First-principles data

CoFe8 [I4/mmm] was studied in DFT-PBEsol (remark: without LO-TO splitting), where its ω_max(Γ) equals 314 cm^-1.
HgPd2Pt2 [Immm, no. 71] was studied in DFT-r2SCAN (remark: without LO-TO splitting), where its ω_max(Γ) equals 178 cm^-1.
Within MACE-MPA-0 (machine-learned potential), Pb3CdSe3Te [R3m] (remark: without LO-TO splitting) is found to have an ω_max(Γ) of 165 cm^-1.
CdHg3TeSSe2 [Amm2] was studied in DFT-PBEsol (remark: without LO-TO splitting), where its ω_max(Γ) equals 233 cm^-1.
Within MACE-MPA-0 (machine-learned potential), HgCa2O3 [R-3m, no. 166] (remark: without LO-TO splitting) is found to have an ω_max(Γ) of 684 cm^-1.
CdCu2GeTe2Se2 [C2, no. 5] was studied in DFT-PBEsol (remark: without LO-TO splitting), where its ω_max(Γ) equals 244 cm^-1.
barium hexafluorogermanate (BaGeF6) [R-3, no. 148] was studied in DFT-r2SCAN (remark: without LO-TO splitting), where its ω_max(Γ) equals 623 cm^-1.
CrB-type niobium monoboride (+1.6% biaxial (001) strain at constant perpendicular cell length) was studied in DFT-r2SCAN (remark: without LO-TO splitting), where its ω_max(Γ) equals 603 cm^-1.
Within DFT-PBEsol, tungsten phosphide (WP) [I41md, no. 109] (remark: without LO-TO splitting) is found to have an ω_max(Γ) of 450 cm^-1.
Cu2Pt3 [R-3m, no. 166] (pressure: 12 GPa) was studied in MEAM (force field) (remark: without LO-TO splitting), where its ω_max(Γ) equals 205 cm^-1.
Mg3BeS4 [I-42m, no. 121] was studied in DFT-HSE06 (remark: without LO-TO splitting), where its ω_max(Γ) equals 499 cm^-1.
HfSc2SrO6 [R-3, no. 148] was studied in DFT-PBEsol (remark: without LO-TO splitting), where its ω_max(Γ) equals 625 cm^-1.